Within PET-MAD, by classical dynamics, trisodium phosphate (Na<sub>3</sub>PO<sub>4</sub>) in R3c (element: Na, temperature: 800, vacancies: 2) (remark: an upper limit) is found to have a log10 of Na's tracer diffusion coefficient (or its upper limit) at 800 K with 2% of its sites empty, in dynamics under a universal potential of -5.57 cm²/s and a log10 of Na's ionic conductivity (or its upper limit) at 800 K with 2% of its sites empty, in dynamics under a universal potential of -0.49 S/cm.